Simulation summary

Within GGA-PBE, the point defect Se_{Te} (next to 2 Mo and 1 Re) in MoReS2Te2 (Imm2, No. 44) (1 in 8) (remark: doubtful) is found to have a density of states within about 0.4 eV of the Fermi level of 0.426 states/eV per atom.

The point defect Bi_{Se} (site 2 of 2) in SSeW (P-6m2, No. 187) (1 in 16) was studied in DFT-LDA (remark: doubtful: the moment doesn't fit the electron count, so bands are partly filled on this k-mesh), where its net spin moment of the cell equals 0.658 μB and its largest spin moment on one atom equals 0.068 μB.

Within GGA-PBE, Ge2N4OSSi2 (Cm, No. 8) is found to have an energy of mixing from GeSiN2O and GeSiN2S in the Cm structure of -41.83 meV/atom.

S2Se2TaTi (C2/m, No. 12) was studied in PBE+D3(BJ), where its density of states within about 0.2 eV of the Fermi level equals 0.417 states/eV per atom.